When ZnGeAsP in I212121 is calculated with phonons at Γ and the response to a field (r2SCAN), the AMSET input static dielectric constant ε0 is 13.4 and the ħω_po is 38 meV.

We ran phonons at Γ and the response to a field (r2SCAN+rVV10) on KGaSb4 in Pnma and found that its AMSET input static dielectric constant ε0 is 13.7 and its ħω_po is 16 meV.

When AlSiTe in R-3m is calculated with phonons at Γ and the response to a field (r2SCAN+rVV10), the AMSET input static dielectric constant ε0 is 9.4 and the ħω_po is 38 meV.

When Zn2PbSiAs4 in I-4 (temperature: 900, bands: hse06, carriers: holes, doping: 19) is calculated with phonons at Γ and the response to a field (r2SCAN), the AMSET input static dielectric constant ε0 is 18.9 and the ħω_po is 22 meV.

We ran phonons at Γ and the response to a field (r2SCAN+rVV10) on Ba2ZnSb2 in Ibam and found that its AMSET input static dielectric constant ε0 is 18.7 and its ħω_po is 17 meV.

When kesterite-type Ag2ZnGeS4 is calculated with phonons at Γ and the response to a field (r2SCAN), the AMSET input static dielectric constant ε0 is 9.2 and the ħω_po is 34 meV.

When Zn5Te4S in Imm2 is calculated with phonons at Γ and the response to a field (r2SCAN), the AMSET input static dielectric constant ε0 is 10.5 and the ħω_po is 28 meV.

We ran phonons at Γ and the response to a field (r2SCAN+rVV10) on NbI2Br2 in Immm (temperature: 900, carriers: holes, doping: 19) and found that its AMSET input static dielectric constant ε0 is 8.7 and its ħω_po is 20 meV.

We ran phonons at Γ and the response to a field (r2SCAN) on Zn2SbI in I-42d and found that its AMSET input static dielectric constant ε0 is 13.5 and its ħω_po is 13 meV.

When hexagonal antiperovskite Ba3BiN (temperature: 600, bands: hse06, carriers: holes, doping: 19) is calculated with phonons at Γ and the response to a field (r2SCAN), the AMSET input static dielectric constant ε0 is 34.5 and the ħω_po is 20 meV.

We ran phonons at Γ and the response to a field (r2SCAN+rVV10) on Sn2SeS in P21/m (temperature: 600, bands: hse06, carriers: holes, doping: 19) and found that its AMSET input static dielectric constant ε0 is 29.2 and its ħω_po is 26 meV.

We ran phonons at Γ and the response to a field (r2SCAN) on Sr3ZnON2 in P4/mmm and found that its AMSET input static dielectric constant ε0 is 17.4 and its ħω_po is 44 meV.

We ran phonons at Γ and the response to a field (r2SCAN) on Y2ScN3 in P-3m1 (temperature: 300, bands: hse06, carriers: electrons, doping: 19) and found that its AMSET input static dielectric constant ε0 is 69.4 and its ħω_po is 71 meV.

When OsSbTe in P21/c is calculated with phonons at Γ and the response to a field (r2SCAN+rVV10), the AMSET input static dielectric constant ε0 is 26.1 and the ħω_po is 27 meV.

We ran phonons at Γ and the response to a field (r2SCAN) on cuprite Cu2O and found that its AMSET input static dielectric constant ε0 is 9.2 and its ħω_po is 51 meV.

When SiTe in Cmc21 is calculated with phonons at Γ and the response to a field (r2SCAN+rVV10), the AMSET input static dielectric constant ε0 is 13.0 and the ħω_po is 14 meV.

When Zn2TeS in Cm is calculated with phonons at Γ and the response to a field (r2SCAN), the AMSET input static dielectric constant ε0 is 10.0 and the ħω_po is 33 meV.

When alpha-Zn2V2O7 is calculated with phonons at Γ and the response to a field (r2SCAN), the AMSET input static dielectric constant ε0 is 9.4 and the ħω_po is 63 meV.

We ran phonons at Γ and the response to a field (r2SCAN+rVV10) on PdSeS in P212121 and found that its AMSET input static dielectric constant ε0 is 14.0 and its ħω_po is 15 meV.

When RbCuHfSe3 in P21/m is calculated with phonons at Γ and the response to a field (r2SCAN), the AMSET input static dielectric constant ε0 is 14.6 and the ħω_po is 20 meV.

When MgZn2S3 in Cmc21 is calculated with phonons at Γ and the response to a field (r2SCAN+rVV10), the AMSET input static dielectric constant ε0 is 7.6 and the ħω_po is 46 meV.

When YNbNi2Sn2 in R3m is calculated with phonons at Γ and the response to a field (r2SCAN), the AMSET input static dielectric constant ε0 is 26.7 and the ħω_po is 28 meV.

When Sc2GeI2 in R-3m is calculated with phonons at Γ and the response to a field (r2SCAN+rVV10), the AMSET input static dielectric constant ε0 is 20.1 and the ħω_po is 31 meV.

When BiInS3 in P21/m is calculated with phonons at Γ and the response to a field (r2SCAN+rVV10), the AMSET input static dielectric constant ε0 is 35.0 and the ħω_po is 30 meV.